DFT results

crystal	space group	system	method	remark	result
CsKCdSn	Amm2	neutral K vacancy, 32-atom cell	DFT (r2SCAN)	-	cell spin magnetic moment 1 Bohr magnetons; largest atomic spin magnetic moment 0.083 Bohr magnetons
tetragonal intermetallic TaWMo6	P4/mmm	neutral vacancy on the molybdenum sublattice (VMo) (site 1 of 3), 32-atom cell, μi = μi(pure element)	DFT (PBEsol)	-	E_form 4.0 eV
tetragonal tantalum vanadium oxide (Ta2VO6)	P42/mnm	(100) facet, 4.8 Å thick film	DFT (r2SCAN)	not the ground state	largest atomic spin magnetic moment 2.202 Bohr magnetons
tetragonal Sc4Ge2Sb	I-42d	silicon atom occupying a germanium lattice site (SiGe), 1/8 substitution	SCAN	-	N(E) within ~0.4 eV of EF 0.717 states/eV per atom
L12 Pt3Cr	Pm-3m	tantalum atom occupying a chromium lattice site (TaCr), 1/8 substitution	DFT (PBEsol)	doubtful	cell spin magnetic moment 19.39 Bohr magnetons
CuPS	Pnma	neutral S interstitial, 24-atom cell	mTASK	-	N(E) within ~0.4 eV of EF 0.028 states/eV per atom
(100) tetragonal SnAgBaNaSe4 surface	I-4	3.7 Å thick film	PET-MAD-S 1.6 (machine-learned potential)	-	specific surface energy 0.3 J/m2
CdZn2Se3	P21/m	sheet, 1 layer	HSE06+D3	-	VBM depth below vacuum 6.6 eV